Calculated properties

formula  system  functional  remark  result
ZrO2 with the monoclinic P21/c structure and 18.8% cationic substitution by Si  cell and ions relaxed to zero stress, single Zr26Si6O64 SQS cell  GGA-PBEsol  not checked against measurements; the monoclinic phase is strongly distorted; a more distorted form of the stress-free monoclinic phase is lower  shortest pseudocubic lattice parameter 5.045 Å; intermediate pseudo-cubic cell parameter 5.062 Å; long-axis lattice parameter of the pseudocubic cell 5.314 Å
fragmentation of gaseous IrF(NH2) into IrF and NH2⁻ upon electron capture  -  ωB97M-V//ωB97X-D3(BJ)  not checked against measurements; includes a large, rough spin-orbit shift; a ground state's spin is unsure  reaction threshold energy from thermochemistry at 0 K 2.95 eV
anatase (TiO2)  Se-for-O substitution (Se_O)  r²SCAN  -  shortest Se–O bond length, q = +6 1.71 Å; displacement of Se from the lattice site in charge state +6 1.89 Å; shortest Se–O bond length, q = +2 1.91 Å; displacement of Se from the lattice site in charge state +2 1.09 Å; shortest Se–Ti bond length, q = 0 2.35 Å; displacement of Se from the lattice site in charge state 0 0.83 Å
clean Al(100) surface after uptake of 3.1 H atoms/nm²  removal of one surface atom as Al(g), 1.27 nm² slab cell  rev-vdW-DF2//r2SCAN+rVV10  not checked against measurements; an upper bound  lowest-energy removal cost among the sites examined, any ligands taken off the surface 3.88 eV
atomic H on bare a-InGaZnO4  adsorbate density 0.86 nm^-2  r2SCAN+rVV10  a self-trapped state could be lower; the gap nearly closes, so it's sensitive to the cell and method; one small patch, and a learned potential made the glass  shortest H(adsorbate)-O(surface) bond length 0.98 Å
gaseous GeF(OH)3  name: fluorotrihydroxygermane  ωB97X-D3(BJ)  -  zero-point vibrational energy (ZPVE) 1.190 eV; smallest harmonic wavenumber 78 1/cm; max. harmonic vib. freq. 3898 1/cm
one N atom replacing one O atom in amorphous In-Ga-Zn oxide (In:Ga:Zn atomic ratio 1:2:1)  O site, pre-defect bonds 1.87/1.91 Å to Zn and 1.99 Å to In, EF = EC, vs. ½N2 and ½O2  DD-PBE0  a learned potential made the glass; not checked against measurements, and a related check on crystals missed; one site in one model  formation energy in charge state -1 3.10 eV
the gas-phase dissociative electron attachment e⁻ + AsHF2 → AsF2⁻ + H  -  ωB97M-V//ωB97X-D3(BJ)  not checked against measurements  reaction threshold energy from thermochemistry at 0 K 1.66 eV
initially bare Mo(110), after adsorbing 7.2 S per nm²  0.84 nm² cell  r2SCAN+rVV10  -  back-bond scission count per cell 0.0
amorphous In-Ga-Zn oxide (In:Ga:Zn = 1:3:2)  In atom (bonded to 6 O; 3.61 Å from the defect) at an O vacancy holding two H (charge +2; as one H on metal and a hydroxyl; the missing O was bonded to 2 In, 1 Ga and 1 Zn; nearest metals Ga at 1.7 Å, In at 2.2 Å, Zn at 2.6 Å, In at 2.7 Å and Ga at 3.7 Å)  LAK on r2SCAN geometries  such values missed their lab check, which had only other elements; a learned potential made the glass  ¹¹⁵In quadrupolar coupling constant C_Q 227 MHz
Pca2₁ ZrO2 with 6.25% La on cation sites, compensated by vacancies on 1.56% of O sites  single-domain (001) epitaxial film at -2% in-plane biaxial strain, single Zr30La2O63 SQS, 1 ∥ long axis, 3 ∥ polarization defined relative to the fluorite phase  GGA-PBEsol  not checked against measurements  C11 386 GPa; C22 342 GPa; C33 373 GPa; C23 136 GPa; C13 132 GPa; C12 171 GPa
Sc/P co-doped tetragonal HfO2 (P42/nmc) with 9.38% Sc and 9.38% P on the cation sites  cell and ions relaxed to zero stress, single Hf26Sc3P3O64 SQS cell  r2SCAN+rVV10  the tetragonal cell is distorted, and is tetragonal only on average; the cell is held, and may deform if free  Born effective charge Z* of Sc (average) 4.01 e; Born effective charge Z* of Hf (average) 5.19 e; Born effective charge Z* of P (average) 4.07 e; Born effective charge Z* of O (average) -2.49 e
Mg-Mo co-doped wurtzite GaN with 6.25% Mg and 2.08% Mo on the cation sites  cell and ions relaxed to zero stress, single Ga44Mg3MoN48 SQS cell  LDA  not checked against measurements  a 3.170 Å; lattice parameter c 5.149 Å
clean TiSi2(001) with the C54 structure  reaction Hf(OiPr)4 → C12H27HfO4* + H* (by C-H scission; Hf(OiPr)4 = tetraisopropoxohafnium), in-plane cell area 1.57 nm²  r2SCAN+rVV10  not checked against measurements; the slab has a lower form  energy change of reaction from isolated reactants to adsorbed products -3.29 eV
otherwise clean 1 ML Ge/Si(001)-(2×1)  reaction PH* → P* + H* (decomposition of an adsorbed fragment; the group's H moves to a surface Ge atom that is bonded to its site) bridging neighbouring atoms of two dimers in one row (Ge and Ge), in-plane supercell area 2.36 nm²  rev-vdW-DF2//r2SCAN+rVV10  r2SCAN+rVV10 missed its lab check on barriers; other bonds change too; the path was followed in a higher electronic state; the surface rearranged as it relaxed  forward barrier from the beginning of the reaction path 1.26 eV; activation energy for the back reaction 0.49 eV
P diffusion in the fcc Cu matrix, away from grain boundaries  -  r²SCAN  this method missed its lab check  total activation energy for diffusion 1.50 eV
(111) surface of iridium with 25% of its fcc hollows occupied by oxygen in a 2×2 superstructure  N atom (in C10H28N5Ta; bonded to 2 C and Ta; N-C 1.45 to 1.46 Å, N-Ta 2.01 Å; one of 3 alike) of reacted Ta(NMe2)5 (split into C10H28N5Ta (on Ir and O) and 2 × H (on Ir)), 0.98 nm⁻² coverage  PBEsol ΔSCF on r2SCAN+rVV10 geometries  not checked against measurements; other products may be lower  N 1s XPS chemical shift vs. the mean for inequivalent N atoms bonded to 2 C and Ta in gas-phase Ta[N(CH3)2]5 (adsorbate-free surface work function added) 0.65 eV
an adatom of C on free-standing monolayer h-BN  -  r2SCAN+rVV10 with spin–orbit coupling  the conduction band edge is a weakly bound state; such values missed their lab check  (+/0) charge transition level below the CBM 4.98 eV; (0/−) charge transition level below the CBM 2.31 eV; (−/2−) charge transition level below the CBM 0.06 eV
cubic LuH2  r2SCAN lattice parameters and atomic positions  r²SCAN  -  ρ₀λ figure of merit in the constant-mean-free-path approximation 13.9 ×10⁻¹⁶ Ω m²
(OH + H)/Si(100)-(2×1) (one pair per dimer, all OH on one side of the row)  In atom (bonded to 3 C, and to O of the surface) of intact adsorbed InMe3, 0.85 nm⁻² coverage  HSE06 ΔSCF on r2SCAN+rVV10 geometries  not checked against measurements  In 3d5/2 CLS w.r.t. In bound to 3 C in gaseous Me3In -2.08 eV
structural model 2 of SiO2 on (111)-oriented Si  Si atom (bonded to 4 O at 1.60 to 1.64 Å; 5.6 Å into the amorphous SiO2 from the interface) in a stack  HSE06 ΔSCF  atoms' shifts narrowly missed their lab check; one small model of the interface; the frozen core made Si's shifts 12% too large in test molecules; includes this model's interface dipole  core-level shift (CLS) of Si 2p from its mean binding energy at interior sites of the silicon layer 4.04 eV
CoAl(110) slab with Al/Co termination carrying adsorbed Al(acac)(CH3)  acac: acetylacetonate  rev-vdW-DF2  the program warned about an electronic state  longest C-C bond length in the adsorbate 1.52 Å; Al-O bond length of the adsorbed species 1.88 Å; maximum C–O bond distance in the adsorbate 1.46 Å
the aqueous half-reaction [Cu(C6H5N3)(H2O)5]²⁺ + e⁻ ⇌ [Cu(C6H5N3)(H2O)2]⁺ + 3 H2O  ligand, in any protonation state: benzotriazole  PBE0-D3(BJ)/SMD//B3LYP-D4 with 12 explicit outer waters  the method's mean absolute error on like measurements is 0.19 V  standard redox potential (vs. SHE) 0.57 V
gas-phase addition pathway from RuO4 + H2 to RuH(O)3(OH)  -  ωB97X-D3(BJ)  -  S(TS) − S(separated reactants) at 298 K and 1 bar on the singlet spin surface -100.6 J/(mol K); zero-point vibrational energy contribution to the enthalpy of activation from separated reactants along the singlet path 9.3 kJ/mol
OH-terminated α-Al2O3(0001) with a bridging-OH coverage of 15.3 per nm²  reaction O-H* + SiH4 → O-SiH3* + H2 (first ligand exchange), in-plane supercell area 1.37 nm²  transition-state theory on HSE06-D3(BJ)//r2SCAN+rVV10  r2SCAN+rVV10 missed its lab check on barriers  log10[k(300 °C)/s⁻¹], starting from the adsorbed state -1.6; log10[k(400 °C)/s⁻¹], starting from the adsorbed state 0.2
gaseous AlC12H27O3 in the saturated vapor over solid Al2(OtBu)6  molecular crystal, space group P-1, 1 formula unit per primitive cell, hypothetical packing copied from the In analogue, an ordered model of a disordered crystal  r2SCAN-D4//rev-vdW-DF2  the same calculation in rev-vdW-DF2 missed its lab check on differences between like compounds; melting and decomposition are ignored; this method overstates metal-organics' vapor pressures, on average over tenfold  equilibrium mole fraction at the temperature corresponding to a vapor pressure of 1 mmHg 1.7e-13
CoSi(100) slab with Co/Si termination and a CH3 adsorbate layer  slab cell with a surface area of 1.17 nm²  optB88-vdW//rev-vdW-DF2  not checked against measurements; the surface itself rearranges; lies above a mixture of thinner and denser layers in rev-vdW-DF2  mean adsorption energy per adsorbate at 12.8 per nm² (negative values mean binding) -1.10 eV
carbon-doped oxide (SiCOH) with two CH3 for every three Si (amorphous Si27C18O45H54 model)  one N2 molecule, single-cell bottleneck, center-to-nearest-atom distance 1.83 Å in the pristine glass, closest approach 2.52 Å between N and H  transition-state theory on r2SCAN+rVV10  not checked against measurements; the glass is a bond-switching model; one of the path's saddles is unconfirmed, so the barrier may be too low; the top is approximate, as no saddle converged; uncertain by an order of magnitude or more; a real film may be far more permeable  decimal logarithm of the permeability P (mol m⁻¹ s⁻¹ Pa⁻¹) of that simulation cell in the dilute-gas limit at 25 °C -18.9; decimal logarithm of the permeability P (mol m⁻¹ s⁻¹ Pa⁻¹) of that simulation cell in the dilute-gas limit at 200 °C -17.0; decimal logarithm of the permeability P (mol m⁻¹ s⁻¹ Pa⁻¹) of that simulation cell in the dilute-gas limit at 400 °C -16.0
two-atom system of uncharged Ti and Hf in free space  lowest-energy state found, zero impact parameter, as a function of c.m. collision energy  scalar-relativistic LDA  not checked against measurements; lacks spin-orbit coupling, which matters here  minimum internuclear distance at a collision energy of 1 eV 1.628 Å; minimum internuclear distance at a collision energy of 3 eV 1.570 Å; minimum internuclear distance at a collision energy of 10 eV 1.447 Å; minimum internuclear distance at a collision energy of 30 eV 1.277 Å; minimum internuclear distance at a collision energy of 100 eV 1.043 Å
cubic diamond (C)  complex formed by O on a lattice site and Mg on a lattice site (O_C–Mg_C), charge -2, atom: O with 2 C at 1.38 Å and 1 Mg at 1.72 Å, part of the defect  HSE06 ΔSCF on r2SCAN geometries  such values missed their lab check  O 1s XPS chemical shift vs. interstitial O (q = 0) -0.94 eV
gas-phase reaction Sc(vinyl)Cl2 → ScCl2 + vinyl  -  a collision-limit estimate on r2SCAN-D4//PBE0-D3(BJ)  not checked against measurements  log10(k∞,max/s⁻¹) at 200 °C -17.4; log10(k∞,max/s⁻¹) at 300 °C -11.1; log10(k∞,max/s⁻¹) at 400 °C -6.7
dissociation step *Al(C2H5)2Cl → *Al(C2H5)Cl + *C2H5 on the (110) facet of IrAl terminated by both Al and Ir  -  r2SCAN+rVV10//rev-vdW-DF2  this method puts whole depositions too far uphill  reaction energy at infinite separation of the adsorbed species -0.25 eV